Simulation summary

We ran r2SCAN meta-GGA on Y₂AgGa₃ (P6₃/mmc) and found that its mean Bader charge (Y) is 1.64 e, its mean Bader charge (Ag) is -1.03 e and its mean Bader charge (Ga) is -0.75 e.
We ran r2SCAN meta-GGA on K₃Mg₂HgF₉ (P3̄m1) and found that its r2SCAN gap without the coupling is 4.17 eV.